First-principles data

| compound | system | theory | remark | result |
|---|---|---|---|---|
| amorphous SiO2 with 4.1 OH/nm² | bis(diethylamino)silane adsorbed, 1.45 nm² periodic slab, gas held at 10 Pa | transition-state theory on rev-vdW-DF2//r2SCAN+rVV10 | not checked against measurements; one patch of a glass that a learned potential made; the reference surface relaxed to a lower form; the slab has a lower form | log10 of the equilibrium fractional coverage by the intact molecule, ignoring reactions (250 °C) -5.5 |
| pristine Cu(111) | bis(diethylamino)silane adsorbed, 1.48 nm² periodic slab, gas held at 10 Pa | transition-state theory on r2SCAN+rVV10 | - | log10 of the equilibrium fractional coverage by the intact molecule, ignoring reactions (250 °C) 0.0 |
| NH2/NH-terminated amorphous Si3N4 (4.3 NH2/nm², 4.3 NH/nm²) | bis(ethylbenzene)molybdenum adsorbed on a full inhibitor layer of butanal (bound by butanal → C4H8O*; 0.9 per nm²), 1.16 nm² periodic slab, gas held at 10 Pa | transition-state theory on optB88-vdW//r2SCAN+rVV10 | not checked against measurements; crowded by its periodic images; one patch of a glass that a learned potential made; the slab has a lower form; with estimated vibrations | log10 of the equilibrium fractional coverage by the intact molecule, ignoring reactions (250 °C) -2.2 |
| pristine Co(0001) | tetrakis(dimethylamido)molybdenum adsorbed, 0.84 nm² periodic slab, gas held at 10 Pa | transition-state theory on optB88-vdW//r2SCAN+rVV10 | not checked against measurements; crowded by its periodic images | log10 of the equilibrium fractional coverage by the intact molecule, ignoring reactions (250 °C) 0.0 |
| bare C54-TiSi2(001) slab | butylphosphonic acid adsorbed, 1.57 nm² periodic slab, gas held at 10 Pa | transition-state theory on rev-vdW-DF2//r2SCAN+rVV10 | not checked against measurements; the slab has a lower form | log10 of the equilibrium fractional coverage by the intact molecule, ignoring reactions (250 °C) 0.0 |
| pristine Ru(0001) | (1-ethyl-1,4-cyclohexadiene)(ethylbenzene)ruthenium adsorbed on a full inhibitor layer of ethanol (bound by EtOH → C2H5O* + ½ H2; 5.7 per nm²), 1.57 nm² periodic slab, gas held at 10 Pa | transition-state theory on rev-vdW-DF2//r2SCAN+rVV10 | not checked against measurements; with estimated vibrations | log10 of the equilibrium fractional coverage by the intact molecule, ignoring reactions (250 °C) -9.6 |
| amorphous Al2O3 with 7.2 OH/nm² | tetrakis(dimethylamido)molybdenum adsorbed on a full inhibitor layer of acetylacetone (enol) (bound by Hacac + OH* → C5H7O2* + H2O; 3.6 per nm²), less one molecule per cell,, 1.11 nm² periodic slab, gas held at 10 Pa | transition-state theory on r2SCAN+rVV10 | not checked against measurements; one patch of a glass that a learned potential made; the slab has a lower form; with estimated vibrations | log10 of the equilibrium fractional coverage by the intact molecule, ignoring reactions (250 °C) -8.2 |
| amorphous WO3 with 4.1 OH per nm² (a model of tungsten's native oxide) | HfCl4 adsorbed on a full inhibitor layer of (dimethylamino)trimethylsilane (bound by SiMe3(NMe2) + H* → SiC3H9* + C2H7N; 2.7 per nm²), 1.46 nm² cell, gas at 10 Pa | transition-state theory on HSE06-D3(BJ)//r2SCAN+rVV10 | not checked against measurements; one patch of a glass that a learned potential made; with estimated vibrations | log10 of the equilibrium fractional coverage by the intact molecule, ignoring reactions (250 °C) -8.1 |
| pristine W(110) | HfCl4 adsorbed on a full inhibitor layer of trimethoxy(propyl)silane (bound by Si(nPr)(OMe)3 → SiC5H13O2* + CH2O* + ½ H2; 2.0 per nm²), 1.48 nm² periodic slab, gas held at 10 Pa | transition-state theory on rev-vdW-DF2//r2SCAN+rVV10 | not checked against measurements; with estimated vibrations | log10 of the equilibrium fractional coverage by the intact molecule, ignoring reactions (250 °C) 0.0 |
| hydroxylated monoclinic ZrO2(-111), with 4.5 bridging OH per nm² | acetylacetone (enol) adsorbed, 1.33 nm² cell, gas at 10 Pa | transition-state theory on HSE06-D3(BJ)//r2SCAN+rVV10 | not checked against measurements | log10 of the equilibrium fractional coverage by the intact molecule, ignoring reactions (250 °C) -3.0 |
| pristine Mo(110) | MoCl5 adsorbed on a full inhibitor layer of C6H6 (bound by C6H6 → C6H5* + ½ H2; 2.6 per nm²), 1.54 nm² periodic slab, gas held at 10 Pa | transition-state theory on rev-vdW-DF2//r2SCAN+rVV10 | not checked against measurements; the adsorbed precursor is ionized, so this holds only at about one per cell; with estimated vibrations | log10 of the equilibrium fractional coverage by the intact molecule, ignoring reactions (400 °C) -3.0 |
| clean (100) surface of TiN | (1-ethyl-1,4-cyclohexadiene)(ethylbenzene)ruthenium adsorbed on a full inhibitor layer of 3-hexyne (bound by hexyne → C6H9* + ½ H2; 2.8 per nm²), 1.78 nm² periodic slab, gas held at 10 Pa | transition-state theory on r2SCAN+rVV10 | not checked against measurements; with estimated vibrations | log10 of the equilibrium fractional coverage by the intact molecule, ignoring reactions (250 °C) -7.8 |
| pristine Pt(111) | tricarbonyl(trimethylenemethane)ruthenium adsorbed on a full inhibitor layer of aniline (bound by aniline → aniline*; 1.8 per nm²), less one molecule per cell,, 1.67 nm² periodic slab, gas held at 10 Pa | transition-state theory on optB88-vdW//r2SCAN+rVV10 | not checked against measurements; with estimated vibrations | log10 of the equilibrium fractional coverage by the intact molecule, ignoring reactions (250 °C) 0.0 |
| OH-covered Cu2O(100) (5.6 bridging OH per nm²), a model for native Cu oxide | TiCl4 adsorbed, 1.43 nm² periodic slab, gas held at 10 Pa | transition-state theory on rev-vdW-DF2//r2SCAN+rVV10 | not checked against measurements; includes a rearrangement of the surface | log10 of the equilibrium fractional coverage by the intact molecule, ignoring reactions (250 °C) -4.2 |
| amorphous TiO2 with 4.1 OH/nm² | tetrakis(dimethylamido)titanium adsorbed on a full inhibitor layer of (dimethylamino)trimethylsilane (bound by SiMe3(NMe2) + H* → SiC3H9* + C2H7N; 3.4 per nm²), 1.46 nm² periodic slab, gas held at 10 Pa | transition-state theory on optB88-vdW//r2SCAN+rVV10 | not checked against measurements; one patch of a glass that a learned potential made; with estimated vibrations | log10 of the equilibrium fractional coverage by the intact molecule, ignoring reactions (250 °C) -7.0 |
| amorphous Ta2O5 with 4.7 OH per nm² | bis(ethylcyclopentadienyl)ruthenium adsorbed on a full inhibitor layer of butylphosphonic acid (bound by BuPO3H2 + OH* → PC4H10O3* + H2O; 4.7 per nm²), less one molecule per cell,, 1.27 nm² cell, gas at 10 Pa | transition-state theory on HSE06-D3(BJ)//r2SCAN+rVV10 | not checked against measurements; one patch of a glass that a learned potential made; the reference layer relaxed to a lower form; the slab has a lower form; with estimated vibrations | log10 of the equilibrium fractional coverage by the intact molecule, ignoring reactions (250 °C) -7.7 |